First-principles data

- the reaction RuCp(CO)2* → RuCp(CO)* + CO* on Ru(10-15): harmonic transition-state theory on optB88-vdW//rev-vdW-DF2 (remark: the same calculation in rev-vdW-DF2 missed its lab check on barriers) log10 of the rate constant of the forward reaction in s⁻¹ at 200 °C 12.0, log10 of the rate constant of the forward reaction in s⁻¹ at 300 °C 12.1, log10 of the rate constant of the forward reaction in s⁻¹ at 400 °C 12.2, common logarithm of the rate constant of the back reaction in s⁻¹ per site, at 300 °C and unit coverages 8.3
- reaction HI* → H* + I* on Al/Ni-terminated NiAl(110) precovered with 10.7 O per nm², 0.94 nm² cell: harmonic transition-state theory on RPBE//rev-vdW-DF2 (remark: the surface itself rearranges; an adsorbed state may be short-lived; the saddle is mainly another motion than the bond's breaking; the reactant is unbound in this method, so this means little) log10 of the rate constant of the forward reaction in s⁻¹ at 200 °C 12.7, log10 of the rate constant of the forward reaction in s⁻¹ at 300 °C 12.8, log10 of the rate constant of the forward reaction in s⁻¹ at 400 °C 12.9
- the reaction Mo(NH2)Cp2* → Mo(NH2)(Cp)* + (Cp)* on Mo/N-terminated β-Mo2N(001): harmonic transition-state theory on rev-vdW-DF2 (remark: this method missed its lab check on barriers) log10 of the rate constant of the forward reaction in s⁻¹ at 200 °C 5.4, log10 of the rate constant of the forward reaction in s⁻¹ at 300 °C 6.7, log10 of the rate constant of the forward reaction in s⁻¹ at 400 °C 7.6, common logarithm of the rate constant of the back reaction in s⁻¹ per site, at 300 °C and unit coverages -0.4
- *CH3OH + *Cl → *CH3O + *HCl on Mo(110): harmonic transition-state theory on RPBE//rev-vdW-DF2 (remark: probably too high; no saddle, and the path may rise further) log10(k_f/s⁻¹) at 200 °C, per site at unit coverages -0.4, log10(k_f/s⁻¹) at 300 °C, per site at unit coverages 2.1, log10(k_f/s⁻¹) at 400 °C, per site at unit coverages 3.8, common logarithm of the rate constant of the back reaction in s⁻¹ per site, at 300 °C and unit coverages 9.0
- the reaction IrF* → Ir* + F* on Ir(111) precovered with 7.8 O per nm², 1.03 nm² cell: harmonic transition-state theory on RPBE//rev-vdW-DF2 (remark: the barrier may be too high, as the path starts above the reactants' lowest state) log10 of the rate constant of the forward reaction in s⁻¹ at 200 °C 0.7, log10 of the rate constant of the forward reaction in s⁻¹ at 300 °C 2.7, log10 of the rate constant of the forward reaction in s⁻¹ at 400 °C 4.2, common logarithm of the rate constant of the back reaction in s⁻¹ per site, at 300 °C and unit coverages 4.5
- *Al(CH3)2BrCl → *Al(CH3)BrCl + *CH3 on the Al-terminated (110) facet of Al3Ta: harmonic transition-state theory on RPBE//rev-vdW-DF2 (remark: only an estimate, as no saddle converged) log10 of the rate constant of the forward reaction in s⁻¹ at 200 °C -0.3, log10 of the rate constant of the forward reaction in s⁻¹ at 300 °C 1.8, log10 of the rate constant of the forward reaction in s⁻¹ at 400 °C 3.3, common logarithm of the rate constant of the back reaction in s⁻¹ per site, at 300 °C and unit coverages -1.2
- splitting of chemisorbed SiH2CH2CHCH2 into adsorbed SiHCH2CHCH2 and a hydrogen adatom on Si-terminated CoSi2(111): harmonic transition-state theory on optB88-vdW//rev-vdW-DF2 (remark: the same calculation in rev-vdW-DF2 missed its lab check on barriers) log10 of the rate constant of the forward reaction in s⁻¹ at 200 °C 10.4, log10 of the rate constant of the forward reaction in s⁻¹ at 300 °C 10.9, log10 of the rate constant of the forward reaction in s⁻¹ at 400 °C 11.2, common logarithm of the rate constant of the back reaction in s⁻¹ per site, at 300 °C and unit coverages 8.8
- SiHCH3* → CH3* + SiH* on Co(0001): harmonic transition-state theory on optB88-vdW//rev-vdW-DF2 (remark: the same calculation in rev-vdW-DF2 missed its lab check on barriers) log10 of the rate constant of the forward reaction in s⁻¹ at 200 °C 0.5, log10 of the rate constant of the forward reaction in s⁻¹ at 300 °C 2.5, log10 of the rate constant of the forward reaction in s⁻¹ at 400 °C 3.9, common logarithm of the rate constant of the back reaction in s⁻¹ per site, at 300 °C and unit coverages 7.5